DFT results

At the RPBE//rev-vdW-DF2 level, breakdown of B2 already adsorbed on mixed aluminum/cobalt-terminated CoAl(110) into 2 adsorbed boron atoms (remark: not checked against measurements; the surface itself rearranges) shows a reaction energy (each species adsorbed separately) of -1.09 eV.